DFT results

| formula | symmetry | system | functional | result |
|---|---|---|---|---|
| La2Pd2In | #127 | Pd_{In}^0, cell size N_atoms = 30 | HISS | average DOS within approximately ±0.4 eV of the Fermi level 0.482 states/eV per atom |
| Fe3Ir | #166 | Co_{Ir}, 1 out of 8 | r2SCAN | average DOS within approximately ±0.4 eV of the Fermi level 0.478 states/eV per atom; spin polarization near the Fermi level -27.05 %; total magnetization of the cell 76.2 μ_B; maximum local spin moment 2.997 μ_B |
| Mg2Pd5Au5 | #12 | V_{Au}^0 (next to 2 Au, 4 Mg and 6 Pd), cell size N_atoms = 36 | r2SCAN | average DOS within approximately ±0.4 eV of the Fermi level 0.364 states/eV per atom |
| Zr10Ga3Bi3 | #189 | Ta_{Zr} (next to 3 Bi, 3 Ga and 2 Zr), 10% Ta doping | TM | average DOS within approximately ±0.4 eV of the Fermi level 0.644 states/eV per atom |
| Zr2Pd2Cu2GaAl | #115 | Al_{Ga}^0, cell size N_atoms = 32 | r2SCAN | average DOS within approximately ±0.4 eV of the Fermi level 0.391 states/eV per atom |
| ZrRu6P4 | #187 | V_{P}^0 (6-fold site), cell size N_atoms = 33 | HSE06 | average DOS within approximately ±0.4 eV of the Fermi level 0.305 states/eV per atom |
| CaSi2 | I41/amd | Ba substituting for Ca, 1 in 10 | PBEsol | average DOS within approximately ±0.4 eV of the Fermi level 0.285 states/eV per atom |
| WPt | #38 | - | HSE06 | average DOS within approximately ±0.4 eV of the Fermi level 0.413 states/eV per atom |
| Ta5Si3 | #69 | - | HSE06 | average DOS within approximately ±0.4 eV of the Fermi level 0.296 states/eV per atom |
| PtPd6Ag | #123 | V_{Pd}^0 (next to 2 Ag, 8 Pd and 2 Pt), cell size N_atoms = 32 | HSE06 | average DOS within approximately ±0.4 eV of the Fermi level 0.971 states/eV per atom |
| Mg4Ag4Zn7Ga | #71 | middle pair | HISS | average DOS within approximately ±0.4 eV of the Fermi level 0.237 states/eV per atom |
| Mo15Si2Sb10 | #12 | widely separated impurity pair | r2SCAN+SOC | average DOS within approximately ±0.4 eV of the Fermi level 0.517 states/eV per atom |